DFT results

## amorphous HfO2 surface with an OH density of 6.7 nm⁻², reaction O-[C3H9Si]* + Y(MeCp)3 → O-Y(MeCp)2* + [C3H9Si]MeCp (Y(MeCp)3 = tris(methylcyclopentadienyl)yttrium) at a full inhibitor layer of (dimethylamino)trimethylsilane (bound by SiMe3(NMe2) + H* → SiC3H9* + C2H7N; 2.5 per nm²), less one molecule per cell,, 1.19 nm² cell
HSE06-D3(BJ)//r2SCAN+rVV10 results
remark: not checked against measurements; one patch of a glass that a learned potential made
energy change of reaction from isolated reactants to adsorbed products: 0.15 eV
reaction energy to the fully separated products, referenced to the separated reactants: 0.94 eV